Formula	Symmetry	System	Functional	Remark	Result
Ag2 Al1 Mn2 S6	No. 12	(010) surface plane, film thickness 10.1 Å	PBEsol	-	magnetic moment 0.56 μB per atom
Co2 Y1 Zr1	No. 123	-	r2SCAN	doubtful: it includes the strain energy of another functional's geometry	formation energy -0.23 eV per atom
Al1 Te4 Zn2	No. 111	substitutional Ni impurity at the Zn site (Ni_Zn), 1 out of 8	LDA	-	substitution energy 1.09 eV
Ba2 Se3	No. 2	(010) surface plane, film thickness 9.8 Å	PBEsol	-	surface energy 0.48 J/m²